crystal; system; functional; remark; result
manganese at a Σ5 coincidence-site-lattice symmetric tilt boundary in fcc Ir, (210) plane and [001] tilt axis; dopant on Ir site, 3.03 dopant atoms/nm²; r²SCAN + Landauer transport; "this method missed its lab check on pure metals' clean boundaries; what a magnetic solute adds depends strongly on the functional; may not be converged"; "ΔRA relative to the clean boundary 0.139 fΩ m²; RA product 0.594 fΩ m²; mean electron reflectivity 54.9 %; area-normalised Landauer conductance, G/A 0.9234 ×10¹⁵ S/m²"
P-decorated Σ3(112)/[1-10] STGB in fcc-Cu; dopant on Cu site, 3.19 dopant atoms/nm²; LAK + Landauer transport; "the same calculation in r2SCAN missed its lab check on pure metals' clean boundaries; may not be converged"; "ΔRA relative to the clean boundary 0.278 fΩ m²; RA product 0.387 fΩ m²; mean electron reflectivity 30.4 %; area-normalised Landauer conductance, G/A 0.7837 ×10¹⁵ S/m²"
Cl substituting for Al at the Σ5 (210)[001] symmetric tilt grain boundary in L12 Al3Sc; 0.89 solute atoms per nm²; PBEsol + Landauer transport; the same calculation in r2SCAN missed its lab check on pure metals' clean boundaries; "ΔRA relative to the clean boundary 0.19 fΩ m²; RA product 1.67 fΩ m²; mean electron reflectivity 49.1 %; area-normalised Landauer conductance, G/A 0.2945 ×10¹⁵ S/m²"
Mo substituting for Ru at the Σ3 (112)[1-10] symmetric tilt grain boundary in CsCl-type RuAl; 4.59 solute atoms per nm²; LAK + Landauer transport; "the same calculation in r2SCAN missed its lab check on pure metals' clean boundaries; the solute changed the boundary's structure; may not be converged"; "ΔRA relative to the clean boundary 0.802 fΩ m²; RA product 1.50 fΩ m²; mean electron reflectivity 67.2 %; area-normalised Landauer conductance, G/A 0.4480 ×10¹⁵ S/m²"
Mn at the Σ3 (112)[1-10] symmetric tilt grain boundary (coherent twin) in bcc Mo; dopant on Mo site, 1.37 dopant atoms/nm²; LDA + Landauer transport; "the same calculation in r2SCAN missed its lab check on pure metals' clean boundaries; the functionals differ widely on the added resistance; what a magnetic solute adds depends strongly on the functional; the functionals differ on the solute's moment; may not be converged"; "ΔRA relative to the clean boundary 0.023 fΩ m²; RA product 0.661 fΩ m²; mean electron reflectivity 45.4 %; area-normalised Landauer conductance, G/A 0.6862 ×10¹⁵ S/m²"
Si substituting for Ni at the Σ5 (210)[001] symmetric tilt grain boundary in CsCl-type NiAl; 1.36 solute atoms per nm²; r²SCAN + Landauer transport; "this method missed its lab check on pure metals' clean boundaries; may not be converged"; "ΔRA relative to the clean boundary 0.075 fΩ m²; RA product 0.892 fΩ m²; mean electron reflectivity 47.6 %; area-normalised Landauer conductance, G/A 0.5332 ×10¹⁵ S/m²"
asymmetric CSL boundary of fcc Rh with an C interstitial, Σ75, 52.2°, (3 -4 0)/(2 -11 10); site ranked 45 of 141 by stability with a machine-learned interatomic potential (1 = most stable), 0.92 solute atoms/nm²; LAK + Landauer transport; the same calculation in r2SCAN missed its lab check on pure metals' clean boundaries; "ΔRA relative to the clean boundary 0.019 fΩ m²; RA product 0.422 fΩ m²; mean probability of electron backscattering into the (3 -4 0) grain for incidence from that grain 49.9 %; mean probability of electron backscattering into the (2 -11 10) grain for incidence from that grain 49.5 %; area-normalised Landauer conductance, G/A 1.178 ×10¹⁵ S/m²"
asymmetric 53° grain boundary (12 -10 -2 3)/(-4 -6 10 13) in hcp Ru with interstitial O; site ranked 118 of 161 by stability with a machine-learned interatomic potential (1 = most stable), 0.77 solute atoms/nm²; PBEsol + Landauer transport; the same calculation in r2SCAN missed its lab check on pure metals' clean boundaries; "ΔRA relative to the clean boundary 0.057 fΩ m²; RA product 0.844 fΩ m²; R̄ for electrons incident from the (12 -10 -2 3) grain 53.7 %; R̄ for electrons incident from the (-4 -6 10 13) grain 60.6 %; area-normalised Landauer conductance, G/A 0.6766 ×10¹⁵ S/m²"
Cl-substituted (112)[1-10] STGB (Mo site) of C11b MoSi₂; solute coverage of 1.22 nm⁻²; LAK + Landauer transport; "the same calculation in r2SCAN missed its lab check on pure metals' clean boundaries; may not be converged; sensitive to the cell, as the crystal has few channels"; "ΔRA relative to the clean boundary 6.3 fΩ m²; RA product 22.7 fΩ m²; mean electron reflectivity 72.5 %; area-normalised Landauer conductance, G/A 0.03196 ×10¹⁵ S/m²"
Co substituting for Si at the Σ3 (112)[1-10] symmetric tilt grain boundary in fluorite CoSi2; solute coverage of 2.89 nm⁻²; LDA + Landauer transport; "the same calculation in r2SCAN missed its lab check on pure metals' clean boundaries; what a magnetic solute adds depends strongly on the functional; the functionals differ on the solute's moment; may not be converged; its magnetic state is unsure"; "ΔRA relative to the clean boundary 0.45 fΩ m²; RA product 2.04 fΩ m²; mean electron reflectivity 62.6 %; area-normalised Landauer conductance, G/A 0.3071 ×10¹⁵ S/m²"
Mo substituted for Ti at the (011) twin boundary in TiSi₂ (C54 structure); solute density 0.88 per nm², axis labels chosen so that a < b < c; r²SCAN + Landauer transport; "this method missed its lab check on pure metals' clean boundaries; the solute hardly binds there; the solute's site lies off the boundary plane; may not be converged"; "ΔRA relative to the clean boundary 0.153 fΩ m²; RA product 0.980 fΩ m²; mean electron reflectivity 37.5 %; area-normalised Landauer conductance, G/A 0.3825 ×10¹⁵ S/m²"
Ru substituting for Cu at the (101)[010] symmetric tilt grain boundary in θ-CuAl2; 4.34 solute atoms per nm²; LAK + Landauer transport; "the same calculation in r2SCAN missed its lab check on pure metals' clean boundaries; a lower structure of the clean boundary exists; may not be converged"; "ΔRA relative to the clean boundary 0.826 fΩ m²; RA product 1.50 fΩ m²; mean electron reflectivity 59.0 %; area-normalised Landauer conductance, G/A 0.3927 ×10¹⁵ S/m²"